| formula | symmetry | functional | ΔE_mix vs. F-43m MgTe and F-43m HgTe [meV/atom] |
|---|---|---|---|
| MgHgTe2 | P-4m2 | RPBE | 0.953 |